Formula; Case; Method; Result
the gas-phase dissociative ionization e⁻ + HCN → CH + N⁺ + 2 e⁻; parent molecule: hydrogen cyanide; ωB97M-V//ωB97X-D3(BJ); thermodynamic energy threshold E_thr at 0 K 24.18 eV
clean Mo(110); O atom (bonded to C, and to 3 Mo of the surface) of intact adsorbed EtCOOH, areal coverage of 0.89 per square nanometer; r2SCAN+rVV10; "r(O-C) 1.45 Å; minimum adsorbate–substrate bond length d(O–Mo) 2.14 Å; length of the longest bond from oxygen to surface molybdenum 2.33 Å; vertical distance above the highest heavy atom of the adsorbate-free surface 1.4 Å"